Computed values

Y0.71Hf0.29O0.789N0.571 glass by DFT (r2SCAN) (remark: a learned potential made the glass) -> DC dielectric constant 20.8
(PbO)0.538(TiO2)0.28(La2O3)0.075(WO3)0.108 glass by DFT (r2SCAN) (remark: a learned potential made the glass) -> DC dielectric constant 21.3
N40Si32H28 glass (mass density 2.031 g cm⁻³) by DFT (r2SCAN) (remark: a learned potential made the glass) -> DC dielectric constant 5.21
amorphous As19Se81 by DFT (r2SCAN) (remark: a learned potential made the glass) -> DC dielectric constant 10.6
(In2O3)0.541(Al2O3)0.294(ZnO)0.165 glass by DFT (r2SCAN) (remark: a learned potential made the glass) -> DC dielectric constant 14.3
In18Ga8Te74 glass (at.%) by DFT (r2SCAN) (remark: a learned potential made the glass) -> DC dielectric constant 25.1
amorphous Si38Sb30Te32 by DFT (r2SCAN) (remark: a learned potential made the glass) -> DC dielectric constant 19.6
amorphous Ge28Sn6Te45Se21 by DFT (r2SCAN) (remark: a learned potential made the glass) -> DC dielectric constant 24.7
ZrO2–TiO2 glass (77 mol% ZrO2, 23 mol% TiO2) by DFT (r2SCAN) (remark: a learned potential made the glass) -> DC dielectric constant 25.7
amorphous Hf57Lu38Al5 oxide by DFT (r2SCAN) (remark: a learned potential made the glass) -> DC dielectric constant 16.9
(SiO2)0.7(ZrO2)0.23(CaO)0.07 glass by DFT (r2SCAN) (remark: a learned potential made the glass) -> DC dielectric constant 6.98
(SiO2)0.817(MgO)0.136(Al2O3)0.047 glass by DFT (r2SCAN) (remark: a learned potential made the glass) -> DC dielectric constant 4.80
78SnO2–9.9Ga2O3–12.1WO3 glass (mol%) by DFT (r2SCAN) (remark: a learned potential made the glass) -> DC dielectric constant 13.6
Hf0.82Al0.13Y0.05O1.389N0.347 glass by DFT (r2SCAN) (remark: a learned potential made the glass) -> DC dielectric constant 20.1
(BaO)0.37(SiO2)0.34(GeO2)0.29 glass by DFT (r2SCAN) (remark: a learned potential made the glass) -> DC dielectric constant 9.87
(Al2O3)0.449(SiO2)0.29(TiO2)0.261 glass by DFT (r2SCAN) (remark: a learned potential made the glass) -> DC dielectric constant 9.57
(In2O3)0.299(GeO2)0.286(SnO2)0.247(ZnO)0.169 glass by DFT (r2SCAN) (remark: a learned potential made the glass) -> DC dielectric constant 14.7
(SiO2)0.788(B2O3)0.139(Al2O3)0.073 glass by DFT (r2SCAN) (remark: a learned potential made the glass) -> DC dielectric constant 4.07
amorphous As19Si18Se45Te18 by DFT (r2SCAN) (remark: a learned potential made the glass) -> DC dielectric constant 10.2
As42Sb6Se52 glass (at.%) by DFT (r2SCAN) (remark: a learned potential made the glass) -> DC dielectric constant 11.7
(Al2O3)0.454(SiO2)0.246(BaO)0.215(Y2O3)0.085 glass by DFT (r2SCAN) (remark: a learned potential made the glass) -> DC dielectric constant 9.61
(La2O3)0.455(HfO2)0.507(Ta2O5)0.037 glass by DFT (r2SCAN) (remark: a learned potential made the glass) -> DC dielectric constant 25.6
(Ta2O5)0.333(ZrO2)0.44(HfO2)0.227 glass by DFT (r2SCAN) (remark: a learned potential made the glass) -> DC dielectric constant 19.3
(HfO2)0.72(Ta2O5)0.22(ZrO2)0.061 glass by DFT (r2SCAN) (remark: a learned potential made the glass) -> DC dielectric constant 18.7
(La2O3)0.562(HfO2)0.438 glass by DFT (r2SCAN) (remark: a learned potential made the glass) -> DC dielectric constant 24.7
(In2O3)0.543(Ga2O3)0.362(SiO2)0.095 glass by DFT (r2SCAN) (remark: a learned potential made the glass) -> DC dielectric constant 14.5
(Ta2O5)0.183(TeO2)0.817 glass by DFT (r2SCAN) (remark: a learned potential made the glass) -> DC dielectric constant 23.1
Ag9Ge25Sb11Te55 glass (at.%) by DFT (r2SCAN) (remark: a learned potential made the glass) -> DC dielectric constant 34.2
amorphous Ge23Sb6Se47S24 by DFT (r2SCAN) (remark: a learned potential made the glass) -> DC dielectric constant 8.52
SnO2–SiO2 glass (79 mol% SnO2, 21 mol% SiO2) by DFT (r2SCAN) (remark: a learned potential made the glass) -> DC dielectric constant 12.5
Ge49Te11Se22S18 glass (at.%) by DFT (r2SCAN) (remark: a learned potential made the glass) -> DC dielectric constant 19.9
amorphous Si72Ca17Y11 oxide by DFT (r2SCAN) (remark: a learned potential made the glass) -> DC dielectric constant 6.33